Computed values

r2SCAN predicts that the complex formed by an Ag-for-Zn substitution and a H interstitial defect in wurtzite zinc(II) oxide (charge 0, Cs symmetry) has a d(H–O) at the defect of 0.981 Å and a total spin moment m_spin of 0 μ_B.

PBEsol at r²SCAN's lattice gives a H interstitial defect in monoclinic hafnium zirconate (HfZrO4) in Pc, monoclinic (polar orthorhombic phase, Hf and Zr in alternate (001) planes, charge +1, C1 symmetry) a d(H–O) at the defect of 0.992 Å and a H···O distance from the defect H atom to the nearest acceptor it points toward of 1.937 Å.

RPBE at r²SCAN's lattice predicts that a H interstitial defect in cassiterite (stannic oxide) (charge +1, Cs symmetry) has a d(H–O) at the defect of 1.002 Å and a H···O distance from the defect H atom to the nearest acceptor it points toward of 1.867 Å.

RPBE at r²SCAN's lattice gives the complex formed by a Ca-for-Al substitution and a H interstitial defect in alpha-aluminium oxide in R-3c, rhombohedral (charge +2, C1 symmetry) a d(H–O) at the defect of 0.997 Å and a H···O distance from the defect H atom to the nearest acceptor it points toward of 1.746 Å.